According to DFT-PBEsol, Rb2In2PbSn in No. 99 has a volume of 35.5 Å³ per atom.
At the PET-OMat-S+D3(BJ) (machine-learned potential) level, Cd4Zn2STe5 in No. 156 shows a volume of 30.9 Å³ per atom.